When La2Au3Zn6 in P31m is calculated with HSEsol, the DOS within ~0.4 eV of E$_F$ is 0.499 states/eV per atom.
We ran DFT (LDA) on a Cl substitutional on Se in ordered YTe$_{0.5}$Se$_{0.5}$ in R3m, rhombohedral (1 in every 7 substituted) and found that its DOS within ~0.4 eV of E$_F$ is 0.484 states/eV per atom.
We ran DFT (LDA) on an As substitutional on Se (site 3 of 5) in Mo$_3$VSe$_7$Te in Cm, monoclinic (1 in every 28 substituted) and found that its DOS within ~0.4 eV of E$_F$ is 0.446 states/eV per atom.
We ran DFT-PBEsol on Ir$_8$Pt in C2/m, monoclinic and found that its DOS within ~0.4 eV of E$_F$ is 0.989 states/eV per atom.
When the neutral N vacancy (site 3 of 3) in Hf$_5$TiC$_3$N$_3$ in P3m1, trigonal (36-atom supercell) is calculated with DFT-HSE06, the DOS within ~0.4 eV of E$_F$ is 0.211 states/eV per atom.
When NbPdCu$_4$ in F-43m, cubic is calculated with WC, the DOS within ~0.4 eV of E$_F$ is 0.538 states/eV per atom.
We ran v2-sregTM on Hf$_2$Pt$_9$Sb in P4/mmm, tetragonal and found that its DOS within ~0.4 eV of E$_F$ is 0.389 states/eV per atom.
When the neutral Sb vacancy in In$_7$As$_5$Sb$_2$ in Immm, orthorhombic (28-atom supercell) is calculated with DFT-PBEsol, the DOS within ~0.4 eV of E$_F$ is 0.448 states/eV per atom.
When neutral antisite Zr on the Hf sublattice in Co$_6$Hf$_2$ZrSi$_6$ in C2/m, monoclinic (30-atom supercell) is calculated with DFT-PBEsol, the DOS within ~0.4 eV of E$_F$ is 0.555 states/eV per atom.
We ran DFT-r2SCAN on TiV2Sn in P42/mmc and found that its DOS within ~0.4 eV of E$_F$ is 1.343 states/eV per atom.
We ran BEEF-vdW on a Ta substitutional on Mo in MoAgCl$_6$ in R-3, rhombohedral (1 in every 4 substituted) and found that its DOS within ~0.4 eV of E$_F$ is 0.367 states/eV per atom, its spin polarization near E$_F$ is 89.34 %, its net μ$_{spin}$ per cell is 3 μB and its maximum atom-resolved spin moment is 0.920 μB.
We ran DFT-r2SCAN on a Cd substitutional on Sb in ordered TiP$_{0.5}$Sb$_{0.5}$ in P6$_3$/mmc, hexagonal (doped with 12.5% cadmium) and found that its DOS within ~0.4 eV of E$_F$ is 0.538 states/eV per atom.
When a Na substitutional on Sr in SrCuZn$_3$ in C2/c, monoclinic (1 in every 6 substituted) is calculated with DFT-r2SCAN, the DOS within ~0.4 eV of E$_F$ is 0.445 states/eV per atom.
When the neutral Hf vacancy in HfZrW$_2$C$_4$ in C2/m, monoclinic (32-atom supercell) is calculated with r²SCAN+SOC, the DOS within ~0.4 eV of E$_F$ is 0.199 states/eV per atom.
We ran r²SCAN+SOC on a F substitutional on N (next to 3 Mo and 3 V) in TiVMo$_2$N$_4$ in P-6m2, hexagonal (1 in every 16 substituted) and found that its DOS within ~0.4 eV of E$_F$ is 0.418 states/eV per atom.
We ran MS-PBEl on Rh$_2$Au$_3$Zn$_4$ in P-3m1, trigonal and found that its DOS within ~0.4 eV of E$_F$ is 0.262 states/eV per atom.